DFT results

Compound; Space group; System; Functional; Volume [Å³ per atom]
ScIrPdB2; I-4m2, no. 119; -; PBEsol; 12.0
Tl2RuCl2Br4; C2/m, no. 12; biaxial ε∥ = -2.25%, (010) plane; SOGGA; 25.9
Mg2Hg3Zn2Te7; R3m, no. 160; -; HSE06; 33.0
Zr4GaSi; I422, no. 97; -; r2SCAN+SOC; 19.9